First-principles data

r2SCAN predicts that a free-standing (110) nanofilm (thickness 0.67 nm) of Mo (Im3̄m, No. 229) (thickness of 3 atomic planes) (remark: not checked against measurements) has an energy per atom relative to the bulk crystal at 0 K of 0.914 eV/atom and a surface excess energy based on nominal area at 0 K of 3.12 J/m^2.